First-principles data

The (100) surface of ThSbTe (P4/nmm) (10.9 Å film) was studied in r²SCAN, where its work function Φ equals 4.1 eV.